First-principles data

alpha-cristobalite SiO$_{2}$ (101) surface bearing 4.9 F per square nanometre, etch step (*O)3SiF + CF3(g) → (*O)2SiF• + *OCF3 (CF3• breaking the Si-O back bond, from the O side), 1.63 nm² cell
functional: ωB97M-V//r2SCAN+rVV10 with a CCSD(T) cluster correction
remark: this method missed its lab check on barriers; semilocal DFT tends to lower or remove radicals' barriers
activation barrier (from the adsorbed state): 3.56 eV
transition-state energy (relative to the separated reactants): 3.37 eV
overall barrier (largest rise from any state to a later one): 3.56 eV